At the DFT (PBEsol) level, rhombohedral CoIr3Sn4 [R3, no. 146] (fixed CoNi3Sn4 cell) shows a density of states at the Fermi level of 0.174 states/eV per atom.
According to DFT (PBEsol), cubic Ti3Hg [Pm-3m, no. 221] has a density of states at the Fermi level of 1.149 states/eV per atom.
According to DFT (PBEsol), orthorhombic RuWO5 [Amm2, no. 38] (under biaxial strain of +0.75% in the (100) plane) has a density of states at the Fermi level of 0.231 states/eV per atom, an E_strain of 2.320 meV per atom and a ⟨σ_∥⟩ (tension positive) of 3.835 GPa.
According to DFT (PBE), zinc-blende Sn0.5Ge0.5 has a density of states at the Fermi level of 0.051 states/eV per atom.
At the DFT (PBEsol) level, Ag4CuNiSn2 [P-4m2] shows a density of states at the Fermi level of 0.368 states/eV per atom.
At the r2SCAN meta-GGA level, L12 Pt3Pb (fixed Pt3Sn cell) shows a density of states at the Fermi level of 0.279 states/eV per atom and a mean magnitude of the group velocity on the Fermi surface of 3.129 10⁵ m/s.
At the WC level, trigonal Hg3S2Se [P-3m1, no. 164] (fixed Pb3S2Se cell) (remark: doubtful) shows a density of states at the Fermi level of 0.655 states/eV per atom.
At the DFT (PBE) level, trigonal SiC [P3m1, no. 156] shows a density of states at the Fermi level of 0.238 states/eV per atom.
At the DFT (PBE) level, Ti2AlN MAX phase shows a density of states at the Fermi level of 0.496 states/eV per atom, a G_Hill of 119.2 GPa, a polycrystalline Young's modulus (Hill) of 284.9 GPa, an elastic stiffness coefficient c11 of 310.6 GPa, an elastic stiffness coefficient c12 of 69.07 GPa and an elastic stiffness coefficient c13 of 87.79 GPa. As measured, Ti2AlN (P63/mmc) has a shear modulus of 120 GPa (211 MAX phase) and a Young's modulus of 286 GPa (MAX phase, hexagonal).
At the PBE+rVV10L level, orthorhombic W2AlNi [Pmm2, no. 25] (P = 8 GPa) shows a density of states at the Fermi level of 0.983 states/eV per atom and a mean magnitude of the group velocity on the Fermi surface of 2.578 10⁵ m/s.
At the DFT-LDA level, 1T-ZrTe2 shows a density of states at the Fermi level of 0.363 states/eV per atom and a mean magnitude of the group velocity on the Fermi surface of 5.360 10⁵ m/s.
At the DFT-LDA level, trigonal RhCuAl [P3m1, no. 156] shows a density of states at the Fermi level of 0.439 states/eV per atom and a mean magnitude of the group velocity on the Fermi surface of 5.683 10⁵ m/s.
At the PBE+D3(BJ) level, monoclinic MgP2TiS6 [C2, no. 5] (remark: not the ground state) shows a density of states at the Fermi level of 0.387 states/eV per atom, a spin polarization near E_F of 49.59 % and a max. atomic spin moment m_s of 1.054 μ_B.
According to DFT-LDA, Ni has a density of states at the Fermi level of 1.762 states/eV per atom, a mean magnitude of the group velocity on the Fermi surface of 2.825 10⁵ m/s, a spin polarization near E_F of -80.62 % and a max. atomic spin moment m_s of 0.593 μ_B. Experimentally, it has an ordered moment of 0.6 μB (fcc, for Ni, 0 K, neutron diffraction).
At the WC level, trigonal Ga2NP [P3m1, no. 156] (under biaxial strain of +1.5% in the (0001) plane) shows a density of states at the Fermi level of 0.091 states/eV per atom.
At the DFT (PBEsol) level, trigonal ordered Ta0.5Nb0.5P [P3m1, no. 156] shows a density of states at the Fermi level of 0.434 states/eV per atom and a mean magnitude of the group velocity on the Fermi surface of 2.062 10⁵ m/s.